DFT results

When lithium metagermanate (Li₂GeO₃) (Cmc2₁) is calculated with DFT-r2SCAN, the field gradient Vzz (Li) is 0.171 ×10²¹ V/m², the field gradient's asymmetry (Li) is 0.41, the quadrupole coupling size (Li) is 0.166 MHz, the highest NQR line (Li) is 0.085 MHz, the field gradient Vzz (Ge) is -12.4 ×10²¹ V/m² and the field gradient's asymmetry (Ge) is 0.68.
We ran r2SCAN+rVV10 on C₁₂H₁₂BIN₂O₃ (P-1) and found that its quadrupole coupling size (I) is 1750 MHz and its highest NQR line (I) is 525 MHz.
We ran DFT-r2SCAN on Y₃Fe₆Co₂Ni (R-3m) and found that its net magnetic moment is 1.47 μB per atom.
When Mg4In3Bi (Pmma) is calculated with DFT-r2SCAN, the states at the Fermi level is 0.41 per eV per atom.
We ran r2SCAN+rVV10 on Rb₂U₂TiS₆ (C2/m) and found that its formation energy is -1.71 eV per atom.
We ran r2SCAN+rVV10 on Y₄RuTe₃ (Cmmm) and found that its states at Fermi level with spin-orbit coupling is 0.62 per eV per atom.
We ran DFT-r2SCAN on cerium nickel borocarbide (CeNi₂B₂C) (I4/mmm) and found that its site moments (Ce) is 0.48 μB and its site moments (Ni) is -0.05 μB.
We ran r2SCAN+rVV10 shifted to the HSE06 gap on Cs2Ag2NpTe4 (C2/m) and found that its refractive index at long wavelengths is 2.78, its electronic permittivity is 7.75, its refractive index at 589 nm is 2.60, its birefringence at long wavelengths is 0.460, its birefringence at 589 nm is 0.246 and its onset of direct absorption at 1 per μm is 1.11 eV.
We ran DFT-r2SCAN on Sr₂Pd₈P (Amm2) and found that its absorption of a small sphere in water (400 to 700 nm) is 19 μm²/μm³ and its absorption of a small sphere in water (700 to 1350 nm) is 5.1 μm²/μm³.
When La2Co3NiP4 (P-4m2) is calculated with DFT-r2SCAN, the elastic constant (C11) is 254 GPa, the elastic constant (C12) is 79.5 GPa, the elastic constant (C13) is 96.7 GPa, the elastic constant (C33) is 236 GPa, the elastic constant (C44) is 110 GPa and the elastic constant (C66) is 67.2 GPa.
We ran r2SCAN+rVV10 on MgHgTe2 (I-42d) and found that its shear modulus is 13.0 GPa, its Young's modulus is 35.2 GPa, its Poisson ratio is 0.36, its density is 5.86 g/cm³, its hydrostatic bulk modulus is 40.5 GPa and its universal anisotropy index is 1.1.
When Y₂GeSe (I4₁/amd) is calculated with r2SCAN+rVV10, the states at the Fermi level is 0.12 per eV per atom.